Simulation summary

compound, case, theory, Ca–O(ligand phosphoryl) bond distance (mean) [Å], average Ca–OH₂ bond length [Å], nHB donated to outer-shell waters, H-bond count with outer waters (solute as acceptor)
monocation [Ca(H₂PO₄)(H₂O)₇]⁺ in water solution, "dodecahedral, singlet, ligand bound by 1 phosphoryl O, protonated at phosphoryl O ×2; ligand, in any protonation state: phosphate", B3LYP-D4/C-PCM with 12 explicit outer waters, 2.330, 2.544, 12, 7